Calculated properties

Q: What does transition-state theory on r2SCAN+rVV10 give for HfCl4 adsorbed on a full inhibitor layer of butanethiol (bound by BuSH → C4H9S* + ½ H2; 5.7 per nm²) on clean (111) surface of iridium (1.59 nm² cell, gas at 10 Pa) (remark: not checked against measurements; with estimated vibrations)?
A: The log10 of the equilibrium fractional coverage by the intact molecule, ignoring reactions (250 °C) is -10.6.

Task: estimate the transition-state theory on r2SCAN+rVV10 result for MoO2Cl2 adsorbed on a full inhibitor layer of ethanol (bound by EtOH + OH* → C2H5O* + H2O; 3.4 per nm²) on native oxide of molybdenum, modeled as amorphous MoO₃ with 4.1 OH per nm² (1.46 nm² cell, gas at 10 Pa) (remark: not checked against measurements; one patch of a glass that a learned potential made; with estimated vibrations).
Answer: log10 of the equilibrium fractional coverage by the intact molecule, ignoring reactions (400 °C) -7.8

Task: estimate the transition-state theory on optB88-vdW//r2SCAN+rVV10 result for tricarbonyl(trimethylenemethane)ruthenium adsorbed on hydroxylated m-HfO₂(1̄11) (2.3 terminal OH/nm², 2.3 bridging OH/nm²) (1.31 nm² cell, gas at 10 Pa) (remark: not checked against measurements).
Answer: log10 of the equilibrium fractional coverage by the intact molecule, ignoring reactions (250 °C) -6.0

Q: What does transition-state theory on r2SCAN+rVV10 give for tricarbonyl(2,3-dimethylbutadiene)ruthenium adsorbed on OH- and H-passivated Si(100)-(2×1) with one of each on every dimer and the OH groups lined up on a single side of the row (1.18 nm² cell, gas at 10 Pa) (remark: not checked against measurements)?
A: The log10 of the equilibrium fractional coverage by the intact molecule, ignoring reactions (250 °C) is -8.3.

Q: What does transition-state theory on rev-vdW-DF2//r2SCAN+rVV10 give for tricarbonyl(trimethylenemethane)ruthenium adsorbed on a full inhibitor layer of aniline (bound by aniline → C6H6N* + ½ H2; 3.9 per nm²) on molybdenum (110) surface with an ordered (2×1) oxygen adlayer in three-fold hollows at half-monolayer coverage (1.82 nm² cell, gas at 10 Pa) (remark: not checked against measurements; with estimated vibrations)?
A: The log10 of the equilibrium fractional coverage by the intact molecule, ignoring reactions (250 °C) is -10.9.

Q: What does transition-state theory on optB88-vdW//r2SCAN+rVV10 give for MoCl5 adsorbed on a full inhibitor layer of 1-octanethiol (bound by OctSH → C8H17S* + ½ H2; 5.6 per nm²), less one molecule per cell, on clean TiN (100) facet (1.78 nm² cell, gas at 10 Pa) (remark: not checked against measurements; the adsorbed precursor is ionized, so this holds only at about one per cell; the reference layer relaxed to a lower form; with estimated vibrations)?
A: The log10 of the equilibrium fractional coverage by the intact molecule, ignoring reactions (400 °C) is -5.3.

Task: estimate the transition-state theory on rev-vdW-DF2//r2SCAN+rVV10 result for MoCl5 adsorbed on a full inhibitor layer of (dimethylamino)trimethylsilane (bound by SiMe3(NMe2) → SiC5H14N* + ½ H2; 2.0 per nm²), less one molecule per cell, on clean (100) surface of copper (1.01 nm² cell, gas at 10 Pa) (remark: not checked against measurements; with estimated vibrations).
Answer: log10 of the equilibrium fractional coverage by the intact molecule, ignoring reactions (400 °C) 0.0

Task: estimate the transition-state theory on r2SCAN+rVV10 result for H2 adsorbed on a full inhibitor layer of pyrrole (bound by pyrrole → C4H4N* + ½ H2; 4.7 per nm²) on clean (110) surface of tungsten (1.48 nm² cell, gas at 10 Pa) (remark: this method missed its lab check on layers' densities and losses).
Answer: log10 of the equilibrium fractional coverage by the intact molecule, ignoring reactions (250 °C) -8.4